First-principles data

1. LiO5Pd4 [No. 47]: r2SCAN volumetric mass density 7.19 g/cm^3, cohesive energy Ec 4.07 eV/atom, density of states at the Fermi level 0.284 per eV per atom
2. Ba2Sn3Ge3 [P-6m2]: r2SCAN volumetric mass density 5.91 g/cm^3, decomposition energy (negative if stable) 110 meV atom⁻¹, cohesive energy Ec 3.59 eV/atom, density of states at the Fermi level 0.31 per eV per atom
3. Nb2V [P-3m1]: r²SCAN+D4 volumetric mass density 7.84 g/cm^3, decomposition energy (negative if stable) 76 meV atom⁻¹, density of states at the Fermi level 1.12 per eV per atom
4. InZn3 [No. 194]: r²SCAN+rVV10 volumetric mass density 7.45 g/cm^3, decomposition energy (negative if stable) 125 meV atom⁻¹, cohesive energy Ec 1.80 eV/atom, density of states at the Fermi level 0.31 per eV per atom
5. AlInNa2Sn4 [No. 4]: r²SCAN+rVV10 volumetric mass density 4.87 g/cm^3, decomposition energy (negative if stable) 5 meV atom⁻¹, cohesive energy Ec 3.00 eV/atom
6. CoFe3Si4 [No. 1]: r2SCAN volumetric mass density 6.51 g/cm^3, decomposition energy (negative if stable) 0 meV atom⁻¹, cohesive energy Ec 5.01 eV/atom, density of states at the Fermi level 0.17 per eV per atom
7. Co2GaGe2Ni [No. 65]: PBEsol volumetric mass density 8.03 g/cm^3, decomposition energy (negative if stable) -2 meV atom⁻¹, density of states at the Fermi level 0.38 per eV per atom
8. BeNi4Si [No. 99]: r2SCAN volumetric mass density 7.53 g/cm^3, decomposition energy (negative if stable) 76 meV atom⁻¹, cohesive energy Ec 4.88 eV/atom, density of states at the Fermi level 0.52 per eV per atom
9. Ba2O3Sr [No. 71]: r2SCAN volumetric mass density 5.71 g/cm^3, decomposition energy (negative if stable) 21 meV atom⁻¹, cohesive energy Ec 5.21 eV/atom
10. Hf2NbAl [Cmcm]: r2SCAN volumetric mass density 10.26 g/cm^3, decomposition energy (negative if stable) 25 meV atom⁻¹, cohesive energy Ec 5.93 eV/atom, density of states at the Fermi level 0.67 per eV per atom
11. KSbO3 [R-3]: r²SCAN+rVV10 volumetric mass density 4.57 g/cm^3, decomposition energy (negative if stable) 12 meV atom⁻¹, cohesive energy Ec 4.29 eV/atom
12. AgP2 [No. 14]: r²SCAN+rVV10 volumetric mass density 5.04 g/cm^3, decomposition energy (negative if stable) -4 meV atom⁻¹, cohesive energy Ec 3.46 eV/atom [observed: density = 5.01 g/cm³]
13. CuGaGe2P4 [No. 121]: r²SCAN+rVV10 volumetric mass density 4.35 g/cm^3, decomposition energy (negative if stable) 15 meV atom⁻¹, cohesive energy Ec 3.91 eV/atom
14. Pr2MgNiO6 [P63mc]: r2SCAN volumetric mass density 6.69 g/cm^3
15. Sr2Hf3O8 [C2/m]: r2SCAN volumetric mass density 7.07 g/cm^3, decomposition energy (negative if stable) 69 meV atom⁻¹, cohesive energy Ec 7.11 eV/atom
16. TiTaO4 [P21/c]: r²SCAN+U volumetric mass density 7.09 g/cm^3, decomposition energy (negative if stable) 9 meV atom⁻¹